First-principles data

KCaTmBr<sub>6</sub> (#163) was studied in r²SCAN+rVV10, where its mean Bader basin volume (K) equals 22.2 Å³, its mean Bader basin volume (Ca) equals 13.7 Å³, its mean Bader basin volume (Tm) equals 14.6 Å³ and its mean Bader basin volume (Br) equals 42.7 Å³.